Simulation summary

Formula, Space group, Method, Result
Fe2P2O7, P21/c, r²SCAN+U, elastic stiffness C11 156 GPa; elastic stiffness C12 108 GPa; elastic stiffness C13 63.1 GPa; elastic stiffness C22 228 GPa; elastic stiffness C23 81.5 GPa; elastic stiffness C33 131 GPa
GaSeBr₇, "Pc, #7", r²SCAN+rVV10, VB1–VB2 splitting 0.00 eV